LaNi2B2C (space group I4/mmm) / r2SCAN meta-GGA / bulk modulus: 174 GPa
Fe1 Rb1 Se2 (space group C2/c, #15) / r²SCAN+rVV10 / bulk modulus: 20 GPa
Ge2 La1 Mn1 Ti1 (space group I4̄m2, #119) / r2SCAN meta-GGA / bulk modulus: 86 GPa
B6 Ti2 Zr1 (space group P6/mmm, #191) / r2SCAN meta-GGA / bulk modulus: 252 GPa